Computed values

dissociative ionization of gaseous IrOCl into IrO + Cl⁺ + 2 e⁻ by electron impact was studied in r²SCAN-D4//ωB97X-D3(BJ) (remark: not checked against measurements; a ground state's spin is unsure), where its thermochemical threshold E_th(0 K) equals 17.35 eV.
The reaction O-H* + MoOF4 → O-MoF4(OH)* on OH-terminated amorphous SiO2 (4.1 OH nm⁻²) (1.45 nm² of surface per supercell) was studied in r²SCAN+rVV10 (remark: one patch of a glass that a learned potential made; the slab has a lower form), where its transition-state Bader charge of the reacting Mo atom equals 3.10 e.
Within r²SCAN-D4//ωB97X-D3(BJ), the gas-phase ion-pair formation e⁻ + Ir(C5Me5)(CO)2 → Ir(C5Me5)(CO)⁻ + CO⁺ + e⁻ (remark: not checked against measurements) is found to have a thermochemical threshold E_th(0 K) of 15.52 eV.
Within RPBE on r²SCAN geometries, Ru-site Sb at the energy barrier top for 1/3[-12-10] shear on (10-10) in Ru (No. 194) (remark: not checked against measurements) is found to have an E_seg at the site nearest the fault plane, negative for binding of -0.739 eV and a segregation energy at the lowest-energy site near the fault (negative = bound) of -0.756 eV.
Within HSE06 ΔSCF on r²SCAN+rVV10 geometries, a surface Ti atom (bonded to 5 O, and to Cl of the adsorbate; 0.7 Å below the adsorbate-free surface's top heavy atom) beside intact adsorbed MoO2Cl2 on bare (101) surface of anatase TiO2 (adsorbed at a surface density of 0.86 × 10¹⁴ per cm²) (remark: its lab check passed, but had no case like this; partly dissociated, with a bond stretched by over 18%; less sure for a transition metal in a compound) is found to have a ΔE_B(Ti 2p3/2) relative to the substrate line of 0.14 eV.
An In atom (bonded to 7 O at 2.08 to 2.61 Å) in amorphous-phase InGaZnO4 (pristine, quenched model 7) was studied in HSE06 on r²SCAN geometries (remark: such values missed their lab check, which had only other elements; a learned potential made the glass), where its ¹¹⁵In quadrupolar coupling constant C_Q equals 281 MHz.
Within r2SCAN meta-GGA, Au replacing Hf (AuHf) in monoclinic HfO2 (No. 14) (charge state +1) (remark: such values missed their lab check) is found to have an O 1s BE(defective) − BE(pristine), initial state only, single atom, 4th highest value of 4 kinds of site at 2.0 Å from the defect centre of 1.14 eV, an O 1s E_B(defective) − E_B(pristine), initial state only, single atom, 3rd highest value of 4 kinds of site at 2.0 Å from the defect centre of 1.28 eV, an O 1s BE(defective) − BE(pristine), initial state only, single atom, 2nd highest value of 4 kinds of site at 2.0 Å from the defect centre of 1.43 eV, an O 1s binding energy shift from the defect-free crystal in the initial-state approximation, for one atom 2.0 Å from the defect centre (highest value of 4 site types at this distance) of 1.68 eV, an initial-state O 1s ΔBE referenced to the defect-free host (1 atom, distance to defect center 2.1 Å, algebraic minimum over 2 nonequivalent sites at that distance) of 0.90 eV and an O 1s BE(defective) − BE(pristine), initial state only, single atom, higher-valued of 2 kinds of site at 2.1 Å from the defect centre of 1.04 eV.
Within r²SCAN+rVV10, the short-circuited CoSi2/o-HfO2/CoSi2 heterostructure (polar Pca2_1 phase, Si-terminated electrodes, all layers (001)-oriented) (8 cation planes thick, fluorite-type CoSi2 strained to fit the film, abrupt single-domain model, polarization counted from cubic fluorite, at the interface that the polarization points away from) (remark: not checked against measurements; the electrode is strained by up to 5.6%) is found to have a film–electrode spacing, measured from the outermost cations to the first electrode plane of 2.84 Å, a buckling of the interfacial electrode plane of 0.10 Å, a net charge of the nearer electrode half by Bader partitioning, normalised to interface area of 4.16 e/nm², a mean O Bader charge (outermost O sites of the film) of -1.49 e and a height of the film's outermost O atom relative to its last cation plane of 1.21 Å.
The reaction Si-CH3 + H2 → Si-H + CH4 of one molecule with one Si-CH3 bond in hydrogenated amorphous silicon carbonitride (SiCN:H) with 39% H (modelled as Si36N22C28H54) (at one 1.87 Å bond picked for a low transition state, with the attacked Si bonded to 2 N and 2 C, and the leaving C to 3 H and 1 Si at angles of 109°, 110° and 114° to the bond, before the molecule comes) was studied in r²SCAN+rVV10 (remark: the glass is a bond-switching model), where its net charge on the attacked Si by Bader partitioning equals 2.90 e and its leaving C Bader charge equals -0.70 e.
An O atom (bonded to 1 In and 3 Zn; 3.83 Å from the defect) at interstitial H (charge +1; as a hydroxyl; nearest metals Zn at 2.4 Å, Zn at 2.5 Å, Zn at 2.5 Å, Zn at 2.6 Å and Zn at 2.7 Å) in amorphous indium-zinc oxide (1:5 In:Zn) was studied in r2SCAN meta-GGA (remark: such values missed their lab check; a learned potential made the glass; includes a lasting rearrangement of the glass), where its C_Q(¹⁷O) equals 1.47 MHz and its electric-field-gradient (EFG) asymmetry η equals 0.80.
W diffusion via vacancies in NiAl (No. 221) (substitutional on the Ni site, paired with V_Ni) was studied in r2SCAN meta-GGA, where its Q_Bader(W), lowest-energy state equals -3.36 e, its magnetic moment of W in the lowest-energy state equals 0.0 μ_B, its relaxation volume Ω_rel of the lowest-energy state equals 5.9 Å³, its shortest W–Al interatomic distance in the most stable configuration equals 2.55 Å and its shortest W–Ni interatomic distance in the most stable configuration equals 2.88 Å.
Within LAK + Boltzmann transport, fcc Rh(111) with 8.0 N atoms per nm², deposited at random and annealed (mean of 2 samples, 100 Å² surface cell) (remark: the same calculation in r2SCAN missed its lab check) is found to have a surface diffuseness 1 − p (0 = fully specular) of 0.806 and a resistivity size-effect coefficient per surface, Δρ × t, thick-film limit of 4.17 μΩ cm nm.
A pair made of interstitial H and interstitial H (H_i–H_i) in zircon-type ZrSiO4 (charge 0, atom: O with 1 Si at 1.63 Å and 2 Zr at 2.16 to 2.25 Å, 2.2 Å from the defect) was studied in PBEsol ΔSCF on r²SCAN geometries (remark: such values missed their lab check), where its O 1s binding energy shift with respect to the pristine bulk equals 0.12 eV.
the gas-phase reaction [Y(NH2)3]2 → 2 Y(NH2)3 was studied in CCSD(T)//PBE0-D3(BJ) (remark: not checked against measurements), where its enthalpy change of dissociation at 298 K equals 292.2 kJ mol⁻¹.
the gas-phase dissociative ionization e⁻ + InHEt → InEt + H⁺ + 2 e⁻ was studied in CCSD(T)//ωB97X-D3(BJ) (remark: not checked against measurements), where its thermochemical threshold E_th(0 K) equals 14.98 eV.
SiHCl2(a) → SiCl2(a) + H(a) on NiSi(111)-Ni/Si was studied in RPBE//rev-vdW-DF2 (remark: not checked against measurements), where its Δ_rE for separately adsorbed species equals -0.51 eV.
A Cl atom (in ClSi; bonded to Si) of reacted SiCl2 (split into ClSi (on Si) and Cl (on Si)) on clean Si(100)-p(2×2) surface with asymmetric dimers (adsorbed at a surface density of 0.85 × 10¹⁴ per cm²) was studied in PBEsol ΔSCF on r²SCAN+rVV10 geometries (remark: its lab check passed, but had no case like this; other products may be lower), where its Cl 2p3/2 XPS binding energy referred to the vacuum level of the surface before adsorption and calibrated to a single measured peak equals 204.26 eV.
An O atom (bonded to 2 In and 1 Ga at 1.82 to 2.08 Å) in a-InGaZnO (In:Ga:Zn = 1:2:1) (pristine, quenched model 3) was studied in r2SCAN meta-GGA (remark: such values missed their lab check; a learned potential made the glass), where its C_Q(¹⁷O) equals 4.92 MHz and its electric-field-gradient (EFG) asymmetry η equals 0.20.
Within r²SCAN-D4//ωB97X-D3(BJ), the gas-phase dissociative ionization e⁻ + SiCl(NMe2)2 → Si(NMe2)2 + Cl⁺ + 2 e⁻ (remark: not checked against measurements) is found to have a thermochemical threshold E_th(0 K) of 16.20 eV.
a neutral Zn atom interacting with a neutral Ge atom in vacuum (lowest electronic state obtained, classical binary collision, repulsive part of the potential only, energy in the centre-of-mass frame) was studied in scalar-relativistic ωB97M-V (remark: not checked against measurements), where its σ_MT(E = 100 eV) equals 3.66 Å², its σ_MT(E = 300 eV) equals 2.33 Å², its σ_MT(E = 1000 eV) equals 1.27 Å² and its σ_MT(E = 3000 eV) equals 0.646 Å².
A Zn atom (neighbours O at 1.87, 1.91 and 1.96 Å; nearest metal Ga at 3.02 Å; 2.51 Å from the defect) at an O vacancy holding one H (charge 0; as H on metal; the missing O was bonded to 2 Ga and 1 Zn; nearest metals Ga at 1.9 Å, Zn at 2.5 Å, Ga at 2.7 Å, Zn at 3.1 Å and Zn at 3.2 Å) in a-InGaZnO (In:Ga:Zn = 1:1:2) was studied in HSE06 on r²SCAN geometries (remark: a learned potential made the glass; this form is never the stable one in HSE06), where its local s spin magnetization inside the PAW sphere equals 0.005 electrons, its l = 1 projected spin population in the atom's PAW augmentation sphere equals 0.010 electrons and its local d spin magnetization in the PAW sphere equals 0.006 electrons.
An O atom (bonded to 4 In; 3.88 Å from the defect) at an O vacancy holding one H (charge -1; as H on metal; the missing O was bonded to 2 In and 2 Ga; nearest metals Ga at 2.0 Å, In at 2.1 Å, In at 2.2 Å, Ga at 2.2 Å and In at 3.5 Å) in amorphous In-Ga-Zn oxide (In:Ga:Zn = 3:2:1) was studied in HSE06 on r²SCAN geometries (remark: such values missed their lab check; a learned potential made the glass; metals trap two of the electrons, and in HSE06 such forms are almost never as stable as charge +1), where its C_Q(¹⁷O) equals 1.70 MHz.
Within transition-state theory with Eckart tunneling on PBE0-D3(BJ)//ωB97X-D3(BJ), the homogeneous gas reaction in which ReF6 and Si2H6 swap ligands to yield ReHF5 and SiH3SiH2F (remark: not checked against measurements; strong spin-orbit coupling is left out) is found to have a log10 k at 100 °C (high-pressure limit, k in cm³ molecule⁻¹ s⁻¹) of -25.0, a log10 k at 200 °C (high-pressure limit, k in cm³ molecule⁻¹ s⁻¹) of -22.7, a log10 k at 300 °C (high-pressure limit, k in cm³ molecule⁻¹ s⁻¹) of -21.2 and a log10 k at 400 °C (high-pressure limit, k in cm³ molecule⁻¹ s⁻¹) of -20.1.
Within r²SCAN ΔSCF on r²SCAN+rVV10 geometries, an N atom (in C8H26N4Zr; bonded to H, 2 C and Zr; donating an H bond to O; one of 2 alike) of reacted Zr(NMe2)4 (turned into C8H26N4Zr (with H2 from the slab, on O)) on OH-terminated 4H-SiC(0001) (one OH per surface Si atom) (adsorbed at a surface density of 1.02 × 10¹⁴ per cm²) (remark: not checked against measurements; an idealized termination; other products may be lower) is found to have a N 1s core-level shift relative to N bonded to 2 C and Zr in gas-phase Zr(NMe2)4 of 0.98 eV, a ΔE_initial(N 1s) relative to N bonded to 2 C and Zr in Zr(NMe₂)₄(g) of 1.55 eV and a final-state (screening) part of the N 1s shift (relative to N bonded to 2 C and Zr in gaseous Zr(NMe2)4) of -0.57 eV.
An O atom (neighbours Ga at 1.83 Å (which has 4 O), Zn at 1.97 Å (4 O), In at 2.16 Å (4 O); 4.45 Å from the defect) at an O vacancy holding one H (charge 0; as H on metal; the missing O was bonded to 1 In, 1 Ga and 2 Zn; nearest metals Ga at 1.6 Å, Zn at 1.9 Å, In at 2.6 Å, Zn at 2.6 Å and Zn at 3.6 Å) in a-InGaZnO (In:Ga:Zn = 1:3:2) was studied in LAK on r²SCAN geometries (remark: not checked against measurements; a learned potential made the glass; it may ionize in a larger cell; this form is never the stable one in HSE06), where its A_iso(¹⁷O) equals -81.0 MHz, its principal ¹⁷O HFCC (smallest in magnitude) equals -70.0 MHz, its ¹⁷O HFC tensor principal value of intermediate magnitude equals -71.0 MHz and its largest-magnitude principal component of the oxygen-17 hyperfine interaction equals -102 MHz.
The reaction Si-O + H2S → Si-SH + H-O of one molecule with one Si-O bond in OSG network (SiCOH) of composition Si27C18O45H54 with 1.5 silicon atoms per CH3 group (lowest obtained in a survey of bonds of the same type) was studied in PBE0-D3(BJ) on r²SCAN+rVV10 geometries (remark: barely checked against measurements; the glass is a bond-switching model; probably about 0.2 eV too low, to judge by coupled cluster on molecules), where its transition-state energy relative to the gas-phase molecule and pristine glass equals 1.37 eV.
Within ωB97X-D3(BJ), gaseous Hf(NHMe)(OMe)3⁻ (doublet, anion of: trimethoxo(methylamido)hafnium) (remark: the ion is at best metastable) is found to have a minimum Hirshfeld spin on an individual OCH₃ fragment of 0.03 and a highest Hirshfeld spin population among the individual methoxo ligands of 0.11.
Within ωB97M-V/SMD//B3LYP-D4, the cleavage of the Ge–Ge bond in GeH2(GeH3)-GeH3 (Ge cluster model) by H3PO4 in aqueous solution (1 M etchant, +3 explicit H2O, direct reaction, no adduct formed) (remark: this method missed its lab check; ωB97M-V's barriers for Ge and SiGe are far above those from measured etch rates) is found to have an in vacuo electronic energy contribution to the free energy of activation at 25 °C of 104.6 kJ mol⁻¹, an implicit-solvent correction to the activation free energy at 25 °C of 9.6 kJ mol⁻¹, a ΔZPE‡ at 25 °C of -0.9 kJ mol⁻¹, a thermal enthalpy contribution to ΔG‡ at 25 °C of -1.2 kJ mol⁻¹ and a ΔG‡ − ΔH‡ at 25 °C (entropic term, −TΔS‡) of 57.0 kJ mol⁻¹.
Within r²SCAN+rVV10//rev-vdW-DF2, HCOOH(ads) → CHOH(ads) + O(ads) on the Cu(111) surface (remark: not checked against measurements) is found to have a Δ_rE for separately adsorbed species of 1.42 eV.
A missing Ga atom (VGa) in zinc-blende GaP (ground-state structure at each charge state q) was studied in HSE06 hybrid DFT (remark: not checked against measurements), where its (-1/-2) charge transition level above the VBM at -1.5% hydrostatic volume change equals 0.817 eV, its (-1/-2) charge transition level above the VBM at +1.5% hydrostatic volume change equals 0.854 eV, its charge transition level ε(-1/-2) relative to the VBM at +2% biaxial strain in the (001) plane, most favorable defect orientation equals 0.770 eV, its CTL (-1/-2) from the valence band edge at -1% strain, [110] uniaxial loading, most favourable orientation equals 0.752 eV and its CTL (-1/-2) from the valence band edge at +1% strain, [110] uniaxial loading, most favourable orientation equals 0.828 eV.
the splitting of a free TiF3(OH) molecule into neutral TiF2(OH) and F fragments was studied in CCSD(T)//ωB97X-D3(BJ) (remark: not checked against measurements), where its BDE at 0 K equals 5.78 eV.
a single Sc atom adsorbed on a suspended 2H-WSe2 monolayer was studied in rev-vdW-DF2 (remark: the same atoms are lower as another defect; such values missed their lab check), where its (0/+) defect level above the top of the valence band equals 0.79 eV, its (0/+) defect level below the bottom of the conduction band equals 0.81 eV, its vacuum-referenced (+1/0) charge transition level equals -4.52 eV, its (−/0) defect level above the top of the valence band equals 1.86 eV, its (−/0) defect level below the bottom of the conduction band equals -0.26 eV and its vacuum-referenced (0/-1) charge transition level equals -3.45 eV.